DFT results

Crystal & Case & Theory & Remark & Result \\
\hline
uncoated hexagonal La$_2$O$_3$ (0001) & ordered monolayer of the thiol C12H26S (R-SH → RS* + H*, R = dodecyl, H* on a surface anion), coverage 4.99 molecules nm⁻², 2 per surface cell & r2SCAN+rVV10 on rev-vdW-DF2 geometries & not checked against measurements; includes a rearrangement of the surface & reaction energy per molecule (from the uncoated surface and the gas, negative if favourable) -1.87 eV \\
amorphous ternary oxide containing gallium and zinc in a mole ratio of 1 to 1 & Ga atom (with a share of the trapped electrons; neighbours O at 1.87, 1.91 and 1.93 Å; nearest metal Ga at 2.49 Å; 2.54 Å from the defect) at interstitial H (charge -1; as a hydroxyl; nearest metals Ga at 2.5 Å, Zn at 2.6 Å, Zn at 2.8 Å, Zn at 2.8 Å and Ga at 3.1 Å) & HSE06 ΔSCF on r2SCAN geometries & not checked against measurements; a learned potential made the glass; metals trap two of the electrons; includes a lasting rearrangement of the glass; without the cell's charged background, about 0.2 eV higher per unit of positive charge & core-level Ga 2p binding-energy shift (relative to its element's mean in the defect-free film) -0.54 eV \\
a bilayer of HfSSe (S-Hf-Se from the bottom) on GaSe in AbbA AcB stacking & sites lettered from the bottom, anions in capitals, strained to a common lattice & HSE06-D3(BJ) on r2SCAN+rVV10 geometries & not checked against measurements; sensitive to the layer spacing, which this method didn't relax & energy relative to AbbA BaC stacking 96.09 meV per unit cell \\
bare bixbyite Y2O3(111) & recoil ejection of O from the surface, individual trajectory of oxygen recoiling perpendicularly outward from the very top of the slab, initial kinetic energy 10.19 eV, 3 O–Y bonds to the surface, 0 K, 1.94 nm² cell & r2SCAN molecular dynamics & - & rise of the O (at 4.94 fs) 0.54 Å; rise of the O (at 10.41 fs) 1.07 Å; rise of the O (at 15.8 fs) 1.51 Å; rise of the O (at 23.86 fs) 2.04 Å; rise of the O (at 33.86 fs) 2.57 Å; rise of the O (at 43.33 fs) 3.01 Å \\
Sb monomer on Al(100) & - & transition-state theory on PBEsol with r2SCAN+rVV10's prefactor & the same calculation in r2SCAN+rVV10 missed its lab check on barriers & rate per path of hopping in the easiest direction (25 °C) 5.2 s⁻¹; rate per path of hopping in the easiest direction (100 °C) 1100 s⁻¹; rate per path of hopping in the easiest direction (250 °C) 490000 s⁻¹; rate per path of hopping in the easiest direction (400 °C) 1.4e+07 s⁻¹ \\
tungsten interstitial in amorphous Si$_2$N$_2$O & q = +3, E$_F$ = E$_g$/2 above the VBM, average of the lowest-energy sites of all cells & DD-PBE0 on r2SCAN geometries & not checked against measurements; a learned potential made the glass; the guest binds to a flaw of the glass in some cells & solution energy (against a free W atom) -0.70 eV \\
hydroxylated monoclinic ZrO2(-111), with 4.5 bridging OH per nm² & C atom (bonded to 2 H, C and Ru) of intact adsorbed RuCpEt(CO)2, coverage 0.75 per nm² & HSE06 ΔSCF on r2SCAN+rVV10 geometries & not checked against measurements & core-level C 1s binding-energy shift (relative to C bonded to 2 H, C and Ru in gaseous RuCpEt(CO)2) -0.14 eV \\
a-InGaZnO$_4$ & O atom (neighbours Zn at 1.98 Å (which has 5 O), Zn at 1.99 Å (5 O), In at 2.09 Å (6 O), In at 2.40 Å (5 O); 2.6 Å from the defect) at an O vacancy holding one H (charge -1; as H on metal; the missing O was bonded to 1 In and 2 Ga; nearest metals Ga at 1.7 Å, Ga at 1.8 Å, In at 2.4 Å, Zn at 2.8 Å and Zn at 3.2 Å) & DFT (r2SCAN) & not checked against measurements; a learned potential made the glass; metals trap two of the electrons, and in HSE06 such forms are almost never as stable as charge +1; without the cell's charged background, about 0.2 eV higher per unit of positive charge; with the core hole its sign may differ & initial-state O 1s binding-energy shift (relative to its element's mean in the defect-free film) -0.37 eV; initial-state O 1s binding-energy shift (relative to the same atom without the defect) -0.47 eV \\